Relaxed structures from a DFT study of one impact of a neutral 25 eV Ar atom on α-quartz SiO2(0001) with 9.7 geminal silanols per nm², after adding 2.8 HF per nm²; incident along the normal, on a line that passes 1.49 Å from H 2.4 Å above the top and 1.65 Å from O 1.6 Å above the top

They can include metastable forms, forms that only their symmetry keeps from distorting, and reference structures, such as a clean host or a free molecule. Many lattices were held, and may come from another functional. Learned potentials proposed many of the starting structures, and made any amorphous part.

A slab (4 F, 32 H, 84 O and 35 Si atoms), relaxed in r2SCAN with the first 49 atoms held:
155
Lattice="6.4392 11.153 0 -12.8783 0 0 0 0 25.8" pbc="T T F"
O -7.98 0.035 2
H 0.004 0.703 2.009
O 0.299 1.628 2
H -4.596 2.296 2.009
O -4.301 3.221 2
H -9.195 3.89 2.009
O -8.9 4.815 2
H -0.916 5.483 2.009
O -0.621 6.408 2
H -5.515 7.076 2.009
O -5.221 8.001 2
H 2.764 8.669 2.009
O 3.058 9.595 2
H -1.836 10.263 2.009
H -6.244 0.006 2.192
H -10.844 1.599 2.192
H -2.565 3.192 2.192
H -7.164 4.786 2.192
H 1.115 6.379 2.192
H -3.485 7.972 2.192
H 4.794 9.565 2.192
O -5.337 0.274 2.441
O -9.937 1.867 2.441
O -1.658 3.46 2.441
O -6.257 5.053 2.441
O 2.022 6.647 2.441
O -2.578 8.24 2.441
O -7.177 9.833 2.441
Si -8.772 0.968 3.098
Si -0.493 2.562 3.098
Si -5.092 4.155 3.098
Si 3.187 5.748 3.098
Si -1.413 7.341 3.098
Si -6.012 8.935 3.098
Si 2.267 10.528 3.098
O -3.202 0.513 3.697
O -7.801 2.107 3.697
O 0.478 3.7 3.697
O -4.122 5.293 3.697
O -8.721 6.887 3.697
O -0.442 8.48 3.697
O -5.042 10.073 3.697
O -0.869 1.538 4.291
O -5.468 3.131 4.291
O -10.068 4.724 4.291
O -1.789 6.317 4.291
O -6.388 7.911 4.291
O 1.891 9.504 4.291
O -2.709 11.097 4.291
Si -2.129 0.721 4.897
Si -6.719 2.31 4.88
Si 1.546 3.911 4.894
Si -3.051 5.504 4.894
Si -7.651 7.099 4.897
Si 0.632 8.684 4.888
Si -3.968 10.281 4.89
O -6.187 0.869 5.376
O -10.864 2.491 5.497
O -2.558 4.093 5.501
O -7.191 5.666 5.484
O 1.1 7.264 5.488
O -3.509 8.85 5.471
O 4.805 10.468 5.523
O -2.832 1.549 6.1
O -7.376 3.121 6.124
O 0.852 4.73 6.107
O -3.756 6.32 6.105
O 4.573 7.934 6.123
O -0.053 9.514 6.1
O -4.626 11.102 6.118
Si -0.068 11.038 6.62
Si -11.131 1.45 6.706
Si -2.84 3.045 6.701
Si -7.445 4.634 6.704
Si 0.814 6.229 6.699
Si -3.815 7.826 6.682
Si 4.521 9.427 6.737
O -7.971 0.207 7.209
O -5.271 8.048 7.347
O 0.282 1.597 7.371
O -4.289 3.287 7.376
O -8.898 4.84 7.382
O -0.646 6.446 7.364
O 3.042 9.632 7.367
O -5.405 0.118 7.782
O -9.989 1.726 7.823
O -1.693 3.237 7.821
O -6.292 4.903 7.811
O 1.962 6.459 7.81
O -2.673 8.07 7.796
O -7.265 9.648 7.922
Si -8.659 1.036 8.414
Si -0.42 2.517 8.507
Si -4.997 4.225 8.488
Si 3.245 5.763 8.501
Si -1.372 7.399 8.454
Si -5.933 8.947 8.525
Si 2.311 10.565 8.469
O -0.347 8.562 8.905
O -3.09 0.524 8.994
O -7.623 2.131 9.019
O 0.653 3.608 8.997
O -3.947 5.333 9.024
O -8.596 6.904 9
O -4.847 10.023 9.029
O -9.021 0.047 9.631
O -0.875 1.648 9.806
O -5.433 3.373 9.797
O 2.785 4.92 9.798
O -1.785 6.593 9.795
O -6.359 8.036 9.802
O 1.84 9.721 9.776
Si 0.529 8.897 10.215
Si -2.19 0.841 10.298
Si -6.61 2.376 10.255
Si 1.522 4.026 10.301
Si -2.943 5.582 10.272
Si -7.654 7.196 10.281
Si -3.855 10.418 10.263
O -5.834 1.095 10.858
O -2.153 4.303 10.853
F -7.116 5.828 10.875
F 1.076 7.572 10.875
O -3.177 9.17 11.046
H -6.302 0.261 11.125
O -10.761 2.719 11.059
H -2.6 3.449 11.1
O 4.649 10.616 11.054
H -11.055 1.207 11.166
H -0.372 4.716 11.248
O -11.126 0.202 11.294
H -4.009 1.62 11.311
O -3.048 1.838 11.282
O 0.591 4.907 11.294
H 4.259 8.885 11.342
H -1.329 9.548 11.296
O -0.357 9.75 11.279
F -7.427 3.06 11.437
F -3.8 6.23 11.444
O 4.415 7.918 11.481
H -3.75 8.761 11.769
H -10.255 3.005 11.931
H 5.243 10.677 11.859
H 1.741 6.05 12.407
H 3.106 6.797 12.453
H -5.733 10.953 12.524
H -5.236 7.445 12.617
H -8.616 3.529 12.872
O 2.562 6.139 12.932
O -4.851 8.285 12.913
O -9.554 3.576 13.126
H -9.772 4.558 13.121
H -5.597 8.903 13.081
O -6.478 10.56 13.072
H 6.32 11.096 13.877

A slab after an impact (4 F, 28 H, 82 O and 35 Si atoms), relaxed in r2SCAN with the first 49 atoms held:
149
Lattice="6.4392 11.153 0 -12.8783 0 0 0 0 25.8" pbc="T T F"
O -7.98 0.035 2
H 0.004 0.703 2.009
O 0.299 1.628 2
H -4.596 2.296 2.009
O -4.301 3.221 2
H -9.195 3.89 2.009
O -8.9 4.815 2
H -0.916 5.483 2.009
O -0.621 6.408 2
H -5.515 7.076 2.009
O -5.221 8.001 2
H 2.764 8.669 2.009
O 3.058 9.595 2
H -1.836 10.263 2.009
H -6.244 0.006 2.192
H -10.844 1.599 2.192
H -2.565 3.192 2.192
H -7.164 4.786 2.192
H 1.115 6.379 2.192
H -3.485 7.972 2.192
H 4.794 9.565 2.192
O -5.337 0.274 2.441
O -9.937 1.867 2.441
O -1.658 3.46 2.441
O -6.257 5.053 2.441
O 2.022 6.647 2.441
O -2.578 8.24 2.441
O -7.177 9.833 2.441
Si -8.772 0.968 3.098
Si -0.493 2.562 3.098
Si -5.092 4.155 3.098
Si 3.187 5.748 3.098
Si -1.413 7.341 3.098
Si -6.012 8.935 3.098
Si 2.267 10.528 3.098
O -3.202 0.513 3.697
O -7.801 2.107 3.697
O 0.478 3.7 3.697
O -4.122 5.293 3.697
O -8.721 6.887 3.697
O -0.442 8.48 3.697
O -5.042 10.073 3.697
O -0.869 1.538 4.291
O -5.468 3.131 4.291
O -10.068 4.724 4.291
O -1.789 6.317 4.291
O -6.388 7.911 4.291
O 1.891 9.504 4.291
O -2.709 11.097 4.291
Si -2.129 0.723 4.897
Si -6.73 2.321 4.896
Si 1.556 3.9 4.888
Si -3.054 5.51 4.896
Si -7.652 7.105 4.898
Si 0.641 8.679 4.878
Si -3.975 10.291 4.894
O 1.163 7.239 5.39
O -6.242 0.899 5.48
O -10.837 2.486 5.487
O -2.566 4.096 5.499
O -7.188 5.679 5.492
O -3.519 8.859 5.477
O 4.81 10.472 5.519
O -2.829 1.551 6.101
O -7.402 3.15 6.119
O 0.879 4.723 6.107
O -3.761 6.331 6.104
O 4.579 7.94 6.124
O -0.031 9.499 6.106
O -4.634 11.115 6.122
Si 0.852 6.244 6.633
Si -11.106 1.466 6.713
Si -2.848 3.048 6.699
Si -7.456 4.653 6.712
Si -3.819 7.835 6.688
Si 4.532 9.435 6.736
Si -0.075 11.008 6.684
O -0.634 6.532 7.198
O -7.961 0.095 7.357
O 0.319 1.676 7.383
O -4.301 3.286 7.368
O -8.909 4.863 7.391
O -5.265 8.061 7.374
O 3.057 9.628 7.371
O -5.374 0.099 7.802
O -9.945 1.724 7.812
O -1.707 3.258 7.822
O -6.298 4.908 7.819
O 1.947 6.478 7.8
O -2.669 8.077 7.795
O -7.248 9.672 7.909
Si -1.324 7.414 8.361
Si -8.659 1.024 8.486
Si -0.422 2.569 8.517
Si -4.998 4.227 8.481
Si 3.224 5.778 8.508
Si -5.935 8.973 8.543
Si 2.352 10.565 8.486
O -0.306 8.568 8.858
O -3.053 0.524 9.004
O -7.588 2.122 9.026
O 0.581 3.723 9.033
O -3.942 5.336 9.005
O -8.622 6.917 9.019
O -4.849 10.051 9.049
O -1.661 6.492 9.645
O -9.086 0.157 9.771
O -0.845 1.681 9.802
O -5.411 3.377 9.799
O 2.762 4.931 9.811
O -6.388 8.063 9.814
O 1.885 9.699 9.789
Si -2.876 5.59 10.192
Si 0.552 8.891 10.184
Si -2.125 0.827 10.312
Si -6.566 2.357 10.255
Si 1.503 4.032 10.331
Si -7.667 7.207 10.296
Si -3.88 10.406 10.319
O -5.776 1.079 10.85
O -2.176 4.322 10.879
F -7.123 5.827 10.866
F 1.043 7.547 10.861
O -3.058 9.103 10.872
O -10.844 2.661 11.018
H -6.246 0.251 11.126
H -2.613 3.448 11.085
O 4.889 10.691 11.059
H -3.512 8.315 11.221
H -1.304 9.55 11.238
H -3.971 1.607 11.278
O -3.011 1.824 11.279
F -3.658 6.452 11.292
O -0.33 9.737 11.261
H 4.462 9.831 11.253
H -11.295 0.936 11.358
H -0.281 4.77 11.447
O 0.686 4.919 11.439
F -7.373 3.014 11.457
O 4.411 8.002 11.462
O -4.68 11.131 11.502
H -10.311 2.925 11.837
H 3.713 7.503 11.958
H 1.778 6.176 12.353
H -8.56 3.769 12.624
O 2.568 6.445 12.886
O -9.471 3.777 12.962
H -9.711 4.728 13.05
H 2.206 6.839 13.696
